{"compound": "fluorine-on-oxygen substitutional defect in amorphous indium-gallium-zinc oxide (In:Ga:Zn molar ratio of 10:1:1)", "system": "site: O, original coordination: 3 In (2.09, 2.15, 2.18 Å), Fermi level: CBM, reference states: ½F₂ and ½O₂", "method": "r2SCAN", "remark": "a learned potential made the glass; not checked against measurements; one site in one model", "formation energy (charge +1) [eV]": -1.52}
{"compound": "the gas-phase reaction ZnH(NEtMe) → ZnH2 + MeN=CHMe", "method": "ωB97M-V//PBE0-D3(BJ)", "remark": "not checked against measurements", "activation enthalpy at 298 K (one step) [kJ/mol]": 163.9, "Gibbs energy of activation at 298 K and 1 bar (one step) [kJ/mol]": 164, "Gibbs energy of activation at 500 K and 1 bar (one step) [kJ/mol]": 163, "Gibbs energy of activation at 700 K and 1 bar (one step) [kJ/mol]": 162}
{"compound": "amorphous Ga2O3", "system": "Ga atom (bonded to 5 O at 1.80 to 2.22 Å), defect-free, quenched sample 4", "method": "r2SCAN", "remark": "such values missed their lab check; a learned potential made the glass", "quadrupole coupling C_Q of ⁷¹Ga [MHz]": -29.3, "field-gradient asymmetry η": 0.59}
{"compound": "amorphous InGaZnO₄ (a-InGaZnO₄)", "system": "O atom (bonded to 1 In and 3 Zn; 3.77 Å from the defect) at an O vacancy (charge 0; the missing O was bonded to 1 In and 3 Zn; nearest metals Zn at 1.6 Å, Zn at 1.8 Å, In at 1.9 Å, Zn at 2.5 Å and Ga at 3.3 Å)", "method": "HSE06 on r2SCAN geometries", "remark": "such values missed their lab check; a learned potential made the glass", "quadrupole coupling C_Q of ¹⁷O [MHz]": -2.46}
{"compound": "baddeleyite-type (P21/c) HfO₂ with Al substituting 6.25% of the cations, dopant-compensating vacancies on 1.56% of the O sites and additional uncompensated vacancies on 3.12% of the O sites", "system": "fully relaxed Hf₃₀Al₂O₆₁ supercell, one special quasi-random structure", "method": "r2SCAN+rVV10", "mean Born effective charge of Al [e]": 3.38, "mean Born effective charge of Hf [e]": 4.98, "mean Born effective charge of O [e]": -2.56}
{"compound": "gas-phase reaction Sn(SH)₃⁻ → Sn(SH)₂ + SH⁻", "method": "ωB97M-V//ωB97X-D3(BJ)", "remark": "not checked against measurements", "dissociation energy at 0 K [eV]": 2.14}
{"compound": "free-standing defect-free H-phase WSe₂ monolayer with one Ir adatom, at 2% biaxial tensile strain", "method": "HSE06+rVV10 on r2SCAN+rVV10 geometries", "remark": "the same calculation in r2SCAN+rVV10 missed its lab check", "binding energy (at its deepest site, against the free atom, positive if bound) [eV]": 3.80}
{"compound": "a 5-layer stack of WS2 in AbA BcB CaC AbA BaB stacking", "system": "sites lettered from the bottom, anions in capitals", "method": "r2SCAN+rVV10", "remark": "not checked against measurements", "valence band maximum relative to the vacuum above (at Γ) [eV]": -5.366, "share of the valence band maximum on layer 1 from the bottom [%]": 2, "share of the valence band maximum on layer 2 from the bottom [%]": 13, "share of the valence band maximum on layer 3 from the bottom [%]": 35, "share of the valence band maximum on layer 4 from the bottom [%]": 40, "share of the valence band maximum on layer 5 from the bottom [%]": 11}
{"compound": "HfZrO4", "space_group": "Pc", "system": "C on O's site next to a vacancy of O, polar orthorhombic phase, Hf and Zr in alternate (001) planes, charge +2, on the O site with 2 Hf at 2.04 to 2.14 Å and 1 Zr at 2.17 Å and the O site with 2 Zr at 2.03 to 2.16 Å and 1 Hf at 2.13 Å, atom: O with 1 C at 1.57 Å, 1 Hf at 2.13 Å and 2 Zr at 2.14 to 2.21 Å, 1.6 Å from the defect", "method": "HSE06 ΔSCF on r2SCAN geometries", "remark": "such values missed their lab check", "core-level O 1s binding-energy shift (relative to the same site in the perfect crystal) [eV]": 1.77, "core-level O 1s binding-energy shift (relative to the mean over O's sites in the perfect crystal) [eV]": 1.54}
{"compound": "an isolated pair of neutral Cl and Hf atoms", "system": "lowest electronic state found", "method": "scalar-relativistic r2SCAN", "energy of the next electron configuration found above the lowest (1.4 Å apart) [eV]": 0.71, "energy of the next electron configuration found above the lowest (1.5 Å apart) [eV]": 0.82, "energy of the next electron configuration found above the lowest (1.6 Å apart) [eV]": 0.70, "energy of the next electron configuration found above the lowest (1.8 Å apart) [eV]": 0.54, "energy of the next electron configuration found above the lowest (2 Å apart) [eV]": 0.41}
{"compound": "solid Zr(C9H16NO2)2(NEt2)2 (C9H16NO2 has SMILES COCCCN=C(C)C=C(C)[O-])", "system": "molecular crystal, space group C2/c, Z = 2 in the primitive cell", "method": "r2SCAN+rVV10//rev-vdW-DF2", "remark": "the same calculation in rev-vdW-DF2 missed its lab check on differences between like compounds", "static sublimation energy (no vibrations) [kJ/mol]": 169.1, "sublimation enthalpy at 298 K (estimated as the static energy minus 2RT) [kJ/mol]": 164.2}
{"compound": "gaseous Hf(NMe2)2(NEtMe)", "system": "name: bis(dimethylamido)(ethylmethylamido)hafnium", "method": "PBE0-D3(BJ)//ωB97X-D3(BJ)", "remark": "not checked against measurements; more diffuse functions might bind the anion more", "adiabatic electron affinity [eV]": 0.08, "anion vertical detachment energy [eV]": 0.15}